First-principles data

With r²SCAN, we obtain for BeNaAgSiSe4 in I-4 (uniaxially strained by -0.8% along [110]) a c lattice constant of 9.744 angstrom, a crystal density of 4.380 g/cm3, an average nearest-neighbour interatomic distance of 2.367 angstrom, a minimum first-shell distance around Ag of 2.727 angstrom, a maximum first-shell bond length around silver of 2.748 angstrom and a mean transverse normal strain of 0.376 %.
With r²SCAN, we obtain for C11b Cr2Al (uniaxially strained by -2% along [100]) a c lattice constant of 8.694 angstrom, a crystal density of 5.925 g/cm3, an average nearest-neighbour interatomic distance of 2.433 angstrom, a minimum first-shell distance around Cr of 2.344 angstrom, a maximum first-shell bond length around chromium of 2.344 angstrom and a mean transverse normal strain of 0.543 %. In the lab, unstrained Cr2Al (I4/mmm) shows a density of 5.633 g/cm³ (X-ray). In the lab, unstrained Cr2Al (tetragonal, I4/mmm) shows a = 3.004, c = 8.637 Å.
With r²SCAN, we obtain for Cd5Ag in P-6m2 (remark: doubtful: two programs disagree under PBEsol) a c lattice constant of 14.41 angstrom.
With r²SCAN, we obtain for CuF3 in R-3c ((10-10) biaxial strain, ε = -2.4%) a c lattice constant of 12.62 angstrom, a crystal density of 4.368 g/cm3, an average nearest-neighbour interatomic distance of 1.845 angstrom, a minimum first-shell distance around F of 1.836 angstrom, a maximum first-shell bond length around fluorine of 1.885 angstrom and a strain perpendicular to the (10-10) plane of 1.564 %.
With PBEsol, we obtain for SrSb2SnO6 in R3 (uniaxially strained by +4.5% along [0001]) (remark: doubtful) a c lattice constant of 16.96 angstrom.
With r²SCAN, we obtain for SrNb2Pt2 in I4/mmm (remark: doubtful) a c lattice constant of 11.71 angstrom.
With HSE06, we obtain for Cd3ZnSeTe3 in R3m ((10-10) biaxial strain, ε = -2.25%) a c lattice constant of 43.12 angstrom, a crystal density of 5.730 g/cm3, an average nearest-neighbour interatomic distance of 2.675 angstrom, a minimum first-shell distance around Cd of 2.688 angstrom, a maximum first-shell bond length around cadmium of 2.804 angstrom and a strain perpendicular to the (10-10) plane of 2.163 %.
Calculations on Sr2PdPtCd6 in Amm2 with r²SCAN (remark: doubtful: two programs disagree under PBEsol) yield a c lattice constant of 12.75 angstrom.
With r²SCAN, we obtain for Na3TaSe4 in I-42m (pressurized to 3 GPa) a c lattice constant of 11.62 angstrom, a crystal density of 4.084 g/cm3, an average nearest-neighbour interatomic distance of 2.523 angstrom, a minimum first-shell distance around Na of 2.736 angstrom, a maximum first-shell bond length around sodium of 2.813 angstrom and a dilatation ΔV/V of -10.38 %.
With PBEsol, we obtain for MnHgCl2 in C2/m ((010) biaxial strain, ε = +2.4%) (remark: doubtful) a c lattice constant of 9.756 angstrom.
Calculations on SrZnOTe in P6_3mc ((10-10) biaxial strain, ε = +1.5%) with r²SCAN yield a c lattice constant of 12.56 angstrom, a crystal density of 5.149 g/cm3, an average nearest-neighbour interatomic distance of 2.234 angstrom, a minimum first-shell distance around Sr of 2.480 angstrom, a maximum first-shell bond length around strontium of 2.497 angstrom and a strain perpendicular to the (10-10) plane of -1.031 %.
With HSE06, we obtain for MgBeZn2Te4 in R3m ((10-10) biaxial strain, ε = -0.8%) a c lattice constant of 42.28 angstrom, a crystal density of 4.972 g/cm3, an average nearest-neighbour interatomic distance of 2.584 angstrom, a minimum first-shell distance around Te of 2.420 angstrom, a maximum first-shell bond length around tellurium of 2.787 angstrom and a strain perpendicular to the (10-10) plane of 0.623 %.